cubic ordered Mg$_{0.75}$Zn$_{0.25}$O (No. 221) (-1% biaxial strain in the (001) plane) was studied in PBEsol, where its energy relative to the unstrained cell equals 2.077 meV/atom and its mean in-plane stress, positive in tension equals -3.361 GPa.

monoclinic ZrAg$_2$KCsS$_4$ (No. 3) (-1.2% biaxial strain in the (010) plane) was studied in PET-OMat-S (machine-learned potential), where its energy relative to the unstrained cell equals 1.292 meV/atom and its mean in-plane stress, positive in tension equals -0.610 GPa.

Within PBEsol, hexagonal SrCsCO$_3$F (No. 187) (+1.5% biaxial strain in the (11-20) plane, other dimensions held) is found to have an energy relative to the unstrained cell of 2.568 meV/atom and a mean in-plane stress, positive in tension of 1.524 GPa.

tetragonal Pd$_3$NbMg$_2$ (No. 123) (+2% biaxial strain in the (100) plane) was studied in N12 (remark: doubtful), where its energy relative to the unstrained cell equals 8.712 meV/atom.

Within MACE-MPA-0 (machine-learned potential), monoclinic CdSbP (No. 5) (+1% uniaxial strain along [100]) is found to have an energy relative to the unstrained cell of 0.257 meV/atom and a uniaxial stress, positive in tension of 0.294 GPa.

Within PET-MAD-S 1.6 (machine-learned potential), Cs₂K₂ZnP₂ (R3̄m) ((112̄0)-plane biaxial strain: +0.75%) is found to have an energy relative to the unstrained cell of 0.454 meV/atom and a mean in-plane stress, positive in tension of 0.244 GPa.

Within r2SCAN, LiScSn2O6 (R3) (+2.4% uniaxial strain along [0001]) is found to have an energy relative to the unstrained cell of 3.999 meV/atom and a uniaxial stress, positive in tension of 4.700 GPa.

tetragonal Mg$_2$Hg$_2$Se$_3$Te (No. 115) (-0.8% biaxial strain in the (100) plane) was studied in r2SCAN, where its energy relative to the unstrained cell equals 0.826 meV/atom and its mean in-plane stress, positive in tension equals -0.564 GPa.